Calculated properties

We ran DFT (PBEsol) on tetragonal Hf4RhCu(101) surface (P4/mmm) (12.2 Å thick film) and found that its surface energy σ is 2.33 J/m^2. We ran PET-OMat-S (machine-learned potential) on orthorhombic SrScAgSSe2 (Cmcm) and found that its compression modulus is 51 GPa. We ran HSE06 hybrid DFT on tetragonal CdZn4SSe4(100) surface (I-4m2) (4.0 Å thick film) and found that its average nearest-neighbor distance ⟨dNN⟩ is 2.369 Å, its film thickness t from the outermost nuclear positions is 2.916 Å and its minimum nearest-neighbour distance is 2.249 Å. When tetragonal ordered MgS0.5Se0.5(110) surface (I-42d) (8.2 Å thick film) is calculated with HSE06 hybrid DFT, the CBM depth below vacuum is 2.96 eV. We ran DFT (PBEsol) on Heusler HfPd2Sn(110) surface (Fm-3m) (11.5 Å thick film) and found that its density of states within about 0.2 eV of the Fermi energy is 0.629 states/eV per atom. We ran HSE03 on rhombohedral InGa2BAs4(11-20) surface (R3m) (7.8 Å thick film) and found that its valence band maximum below the vacuum level is 5.15 eV. When orthorhombic Mg3RhGa2 (Immm) is calculated with r2SCAN meta-GGA, the a-axis lattice constant is 3.265 Å, the b is 4.369 Å, the c-axis length is 15.02 Å, the crystallographic density Dx is 4.888 g/cm^3, the average nearest-neighbor distance ⟨dNN⟩ is 2.646 Å and the minimum nearest-neighbour distance is 2.524 Å. When a neutral Co antisite on the Pt site (Co_Pt) in rhombohedral Ir2CoPt (R3m) (36-site supercell) is calculated with HSE06 hybrid DFT, the density of states within about 0.4 eV of the Fermi energy is 0.586 states/eV per atom, the spin polarization near the Fermi level is 0.33 %, the total magnetic moment per cell is 25.4 μB and the maximum atom-resolved spin moment is 2.342 μB. When the (10-10) surface of Mg2LaAu4Zn (R-3m) (6.5 Å film) is calculated with r2SCAN meta-GGA, the average nearest-neighbor distance ⟨dNN⟩ is 2.722 Å, the film thickness t from the outermost nuclear positions is 6.304 Å and the minimum nearest-neighbour distance is 2.569 Å. When monoclinic Co3AlSi5(110) surface (C2/c) (9.7 Å thick film) is calculated with DFT-LDA, the work function Φ is 4.80 eV. When a neutral F interstitial (F_i) in monoclinic Al5NAs4 (Cm) (30-site supercell, all Δμ = 0 relative to the elemental phases) is calculated with HSE06 hybrid DFT (remark: doubtful: it includes the strain energy of another functional's geometry), the formation energy is -3.53 eV. We ran PBEsol+SOC on a Re substitutional on Mg (Re_Mg) in wolframite-type magnesium molybdate (1-in-4 replacement) (remark: doubtful: the moment doesn't fit the electron count, so bands are partly filled on this k-mesh) and found that its total magnetic moment per cell is 0.835 μB, its maximum atom-resolved spin moment is 0.950 μB and its maximum absolute site-resolved orbital moment m_orb is 0.042 μB. We ran r2SCAN meta-GGA on the (100) surface of KMoPO5Cl (P4/nmm) (6.4 Å film) and found that its valence band maximum below the vacuum level is 5.27 eV. We ran HSE06 hybrid DFT on a Mg substitutional on Ti (Mg_Ti) in hexagonal Ti2InN (P63/mmc) (1-in-16 replacement) and found that its density of states within about 0.4 eV of the Fermi energy is 0.376 states/eV per atom. When orthorhombic CuSn2 (Pnma) is calculated with DFT-LDA, the density of states within about 0.4 eV of the Fermi energy is 0.381 states/eV per atom. We ran HSE06 hybrid DFT on BaSrRh2Co2Sn4 (Imma) and found that its volume is 21.4 Å³ per atom.